Calculated properties

r2SCAN+rVV10//rev-vdW-DF2 run on TaBr3 adsorbed on N-terminated ε-TaN(10-11) (remark: the same calculation in rev-vdW-DF2 missed its lab check on binding energies) finished: ΔG_ads (harmonic approximation, 200 °C, 10 Pa) = -4.62 eV, ΔG_ads (harmonic approximation, 300 °C, 10 Pa) = -4.31 eV, ΔG_ads (harmonic approximation, 400 °C, 10 Pa) = -4.00 eV